WNbSe$_{2}$Te$_{2}$ (P3m1, no. 156), neutral tungsten on the niobium site (W$_{Nb}$), 24-atom supercell | PBE+D3(BJ) (remark: doubtful) | density of states within about 0.4 eV of the Fermi level 0.352 states/eV per atom
ZrSnTe$_{4}$ (P2/m, no. 10) | r2SCAN | density of states within about 0.4 eV of the Fermi level 0.458 states/eV per atom
TiPtSe$_{2}$Te$_{2}$ (Pm, no. 6) | LDA | density of states within about 0.4 eV of the Fermi level 0.299 states/eV per atom
TiMo$_{3}$C$_{2}$N$_{2}$ (P3m1, no. 156) | PBEsol | density of states within about 0.4 eV of the Fermi level 0.432 states/eV per atom | spin polarisation near the Fermi level -2.14 % | largest spin moment on one atom 0.248 μB | energy of mixing from TiMo3N4 and TiMo3C4 in the P-6m2 structure -46.88 meV/atom
Si$_{3}$Ge (Cc, no. 9) | LDA | density of states within about 0.4 eV of the Fermi level 0.135 states/eV per atom | energy of mixing from Si and Ge in the Ia-3 structure 11.01 meV/atom
ZrTiN$_{2}$ (P-6m2, no. 187), substitutional tantalum impurity at the zirconium site (Ta$_{Zr}$), x_Ta = 25% | TPSS | density of states within about 0.4 eV of the Fermi level 0.365 states/eV per atom
La$_{3}$InC (Pm-3m, no. 221) | revPBE | density of states within about 0.4 eV of the Fermi level 0.723 states/eV per atom
MoSiC2 (P3m1) | SCAN | density of states within about 0.4 eV of the Fermi level 0.382 states/eV per atom
W$_{3}$MoB$_{8}$ (P3m1, no. 156) | revTPSS | density of states within about 0.4 eV of the Fermi level 0.269 states/eV per atom
NbMo2WSe8 (Pmm2) | r2SCAN+D3(BJ) | density of states within about 0.4 eV of the Fermi level 0.259 states/eV per atom | energy of mixing from NbMo3Se8 and NbW3Se8 in the Pmm2 structure -0.484 meV/atom
NbW$_{2}$Mo (C2/m, no. 12), neutral niobium on the molybdenum site (Nb$_{Mo}$), 32-atom supercell | LDA | density of states within about 0.4 eV of the Fermi level 0.487 states/eV per atom
Ti$_{2}$SiGe$_{3}$ (P2/c, no. 13) | LDA | density of states within about 0.4 eV of the Fermi level 0.372 states/eV per atom